{"compound": "a-InGaZnO (In:Ga:Zn = 2:1:3)", "system": "O atom (bonded to 1 In and 3 Zn; 1.58 Å from the defect) at an O vacancy with one H 3.7 Å away (charge +1; as H on metal; the missing O was bonded to 3 In and 2 Zn; the metals nearest to the vacant site are Zn at 2.2 Å, In at 2.2 Å, In at 2.3 Å, In at 2.5 Å and Zn at 2.5 Å)", "method": "LAK on r2SCAN geometries", "remark": "such values missed their lab check; a learned potential made the glass", "¹⁷O quadrupole coupling constant (C_Q) [MHz]": -3.12}
{"compound": "amorphous gallium zinc oxide with an atomic Ga:Zn ratio of 1:5", "system": "O atom (bonded to 1 Ga and 3 Zn; 2.73 Å from the defect) at an O vacancy (charge 0; the missing O was bonded to 5 Zn; nearest metals Zn at 1.9 Å, Zn at 2.0 Å, Zn at 2.1 Å, Zn at 2.4 Å and Zn at 2.6 Å)", "method": "HSE06 on r2SCAN geometries", "remark": "such values missed their lab check; a learned potential made the glass", "¹⁷O quadrupole coupling constant (C_Q) [MHz]": -3.24}